Crystal & Case & Functional & Remark & Oxygen–zinc bond length [angstrom] & O–Si bond length to the adsorbate [angstrom] & H···acceptor distance of the hydrogen bond accepted from O [angstrom] \\
\hline
hydroxylated wurtzite ZnO(0001), with 5.6 bridging OH per nm² & surface O atom (bonded to Zn, and to Si of the adsorbate; accepting an H bond from O; 0.6 Å above the adsorbate-free surface's top heavy atom) beside reacted SiH3(NiPr2) (split into C6H16NSi (on O) and H (on Zn)), coverage 0.92 per nm² & r2SCAN+rVV10 & the slab has an unscreened polarization field; other products may be lower & 1.97 & 1.60 & 1.63 \\